DFT results

PBEsol on HSE06 geometries gives the (Ga_Si–Cr_i) defect complex in Si-I (charge 0, spin 5/2, about C3v symmetry, nucleus: Cr with 9 Si at 2.50 to 2.76 Å and 1 Ga at 2.51 Å, part of the defect and with the most spin) (remark: not checked against measurements) a ⁵³Cr quadrupole coupling constant of 2.20 MHz. PBEsol on HSE06 geometries predicts that a Cr_B center in BN (No. 216) (charge -1, spin 2, about Cs symmetry, nucleus: Cr with 4 N at 1.84 to 1.87 Å, part of the defect and with the most spin) (remark: not checked against measurements) has a ⁵³Cr quadrupole coupling constant of -41.1 MHz. DD-PBE0 on HSE06 geometries predicts that a Cr_Si center in sinoite (Si2N2O) (charge -2, spin 2, about C1 symmetry, nucleus: Cr with 1 O at 1.90 Å and 3 N at 1.97 to 2.10 Å, part of the defect and with the most spin) (remark: not checked against measurements; the sign means little, as η is near 1) has a ⁵³Cr quadrupole coupling constant of 16.6 MHz. r2SCAN on HSE06 geometries gives a Cr_Mg center in periclase (MgO) (charge +2, spin 1, about C2h symmetry, nucleus: Cr with 6 O at 1.92 to 1.99 Å, part of the defect and with the most spin) (remark: not checked against measurements) a ⁵³Cr quadrupole coupling constant of 29.7 MHz. r2SCAN on HSE06 geometries predicts that a Cr_Al center in α-Al2O3 (charge -2, spin 5/2, about C3 symmetry, nucleus: Cr with 3 O at 2.01 Å, part of the defect and with the most spin) (remark: not checked against measurements) has a ⁵³Cr quadrupole coupling constant of -34.9 MHz.